First-principles data

surface step Co(CO)(NO)(ads) → Co(NO)(ads) + CO(ads) on Al/Co-terminated CoAl(110) with a preadsorbed O coverage of 11.0 nm⁻², 0.91 nm² of surface per periodic cell by rev-vdW-DF2 (remark: the surface itself rearranges; the program warned about an electronic state) -> breaking Co-O bond distance at the TS 2.73 angstrom, magnitude of the imaginary frequency at the transition state in the rigid-slab approximation 89 cm^-1, Q<sub>ads</sub>^TS (Bader, net) -0.49 e, ZPE correction to the forward barrier -0.04 eV